We ran r2SCAN+rVV10//rev-vdW-DF2 on loss of the cyclic C(CH2CH2)CHCHCHCH ligand from adsorbed Ru(cyclo-C(CH2CH2)CHCHCHCH) to the Ru(10-11) surface, leaving Ru* (remark: the same calculation in rev-vdW-DF2 missed its lab check; DFT didn't follow the whole path) and found that its activation barrier from the adsorbed reactant is 1.47 eV.